First-principles data

optB88-vdW predicts that triclinic ZnCdAl₂Br₈ (P1) (remark: doubtful: it includes the strain energy of another functional's geometry) has an E_form of -1.26 eV per atom.
DFT-r2SCAN gives orthorhombic LiCu₃ (Pmm2) an E_form of 0.00 eV per atom.
DFT-HSE06 gives rhombohedral Ba₂NiGe (R3m) an E_form of -0.39 eV per atom.
PET-OMat-S (machine-learned potential) gives tetragonal LaZn₃Ga (I4mm) an E_form of -0.44 eV per atom.